At the harmonic transition-state theory on r2SCAN+rVV10//rev-vdW-DF2 level, Nb(CH$_{3}$)$_{3}$Cl* → Nb(CH$_{3}$)$_{3}$* + Cl* on the Si-terminated NbSi$_{2}$(10$\bar{1}$2) surface (remark: the same calculation in rev-vdW-DF2 missed its lab check on barriers; the barrier may be far too high, as the path may not begin at the reactant's lowest pose) shows a base-10 logarithm of the forward reaction rate constant in s⁻¹ at 200 °C of 7.0, a base-10 logarithm of the forward reaction rate constant in s⁻¹ at 300 °C of 8.0 and a base-10 logarithm of the forward reaction rate constant in s⁻¹ at 400 °C of 8.7.
According to transition-state theory on r2SCAN+rVV10, the reaction OH* + H2 → H* + H2O on amorphous MoO3 with 4.1 OH per nm² (a model of molybdenum's native oxide) (1.46 nm² cell, gas at 10 Pa) (remark: this method missed its lab check on barriers; a higher saddle may lie on the way; a lower path may exist; one patch of a glass that a learned potential made) has an activation energy for reaction out of the adsorbed state from the Arrhenius equation at 250 °C of 1.32 eV, a log10(A / s⁻¹) for the reaction from the adsorbed state at 250 °C of 11.0, a log10[k(250 °C)/s⁻¹] for the adsorbed precursor state reacting of -1.7, a log10 of the reverse rate constant in s⁻¹ at 250 °C of 12.4 and a log10 of the reaction probability per impingement at T = 250 °C of -17.9.
According to HSE06 on r2SCAN geometries, a Ga atom (bonded to 5 O; to 4 O without the defect; 2.48 Å from the defect) at interstitial H (charge -1; as a hydroxyl; nearest metals Ga at 2.5 Å, Zn at 2.7 Å, In at 3.0 Å, In at 3.2 Å and Zn at 3.6 Å) in amorphous InGaZnO$_{4}$ (remark: such values missed their lab check; a learned potential made the glass; metals trap two of the electrons, and in HSE06 such forms are almost never as stable as charge +1; includes a lasting rearrangement of the glass) has a nuclear quadrupole coupling constant C_Q of ⁷¹Ga of 22.1 MHz.
At the scalar-relativistic LDA level, the titanium–palladium neutral-atom pair in isolation (state: lowest found, energy reference: free atoms) (remark: not checked against measurements) shows an interaction potential at an internuclear distance of 1.2 Å of 38.74 eV, an interaction potential at an internuclear distance of 1.3 Å of 21.75 eV, an interaction potential at an internuclear distance of 1.4 Å of 11.11 eV, an interaction potential at an internuclear distance of 1.5 Å of 4.613 eV, an interaction potential at an internuclear distance of 1.6 Å of 0.708 eV and an interaction potential at an internuclear distance of 1.8 Å of -2.918 eV.